Computed values

When Mn3 Ni4 Sn1 (space group No. 139) is calculated with r2SCAN, the V/N is 13.1 A^3/atom.